Simulation summary

Compound; Space group; Method; Exfoliation energy [meV/Å²]; Layer exfoliation energy (ΔE_exf) [meV atom⁻¹]; Ionization potential of the 2D sheet [eV]; Single-layer electron affinity [eV]
Li(NH3)I; Cmc21, #36; r²SCAN+rVV10; 18.4; 41; 5.43; 0.90